Simulation summary

AgCl (P63mc), (10-10) surface, 7.3 Å film; HSE06@PBE; calculated VBM–CBM gap 2.82 eV; vs measured: bulk AgCl (Fm-3m): band gap 3.25 eV
HfTiSe4 (P-3m1), Bi substituting for Se (next to 3 Ti), 1 in 16; DFT-LDA (remark: doubtful: it includes the strain energy of another functional's geometry); ΔE_sub 1.91 eV
MoW2Se3Te3, sheet; r2SCAN meta-GGA; largest normal-mode wavenumber at the simulation cell's Brillouin-zone center 307.8 1/cm
Cd6S3Se2Te (P3m1), neutral Cd vacancy (site 1 of 6), 36-atom cell, from the pure elements; MACE-MPA-0 (machine-learned potential); defect formation energy 2.74 eV
monoclinic InGaO3 (C2/m), Zn replacing Ga, 1 in every 6 substituted; DFT (PBE); ΔE_sub 2.89 eV
BeTa2 (I4/mcm), (101) surface, 9.4 Å film; revPBE (remark: doubtful: it includes the strain energy of another functional's geometry); specific surface energy 2.97 J/m2
ordered Mg0.5Zn0.5Se (P3m1), neutral Se vacancy (next to 3 Mg and 1 Zn), 36-atom cell, chemical potentials of the pure elements; r2SCAN meta-GGA (remark: doubtful: it includes the strain energy of another functional's geometry); defect formation energy 4.29 eV
LuScO3 (P3m1); DFT-LDA; lattice parameter along the a axis 3.428 Å; length of lattice vector c 5.506 Å; crystallographic density Dx 7.940 g/cm^3; mean nearest-neighbour distance 2.120 Å; smallest interatomic separation 2.030 Å
Ge3Si3N8 (Cc), V substituting for Ge (site 2 of 3), 1 in 6; HSE06 hybrid DFT; calculated gap between the highest occupied and lowest unoccupied levels 2.354 eV; maximum spin magnetic moment on a single atom 0.967 μ_B
SrZn2N2 (P2/m), (110) surface, 10.2 Å film; DFT (PBEsol); E_vac − E_CBM 3.25 eV
InSbSeTe2 (R3m), sheet, thickness 1 layer; PBE+D3(BJ); mean nearest-neighbour distance 2.897 Å; thickness excluding van der Waals radii 6.959 Å; lattice parameter along the a axis 4.188 Å
ordered InP0.5As0.5 (R3m), (11-20) slab, d_slab = 8.6 Å; DFT (PBE); IP 5.07 eV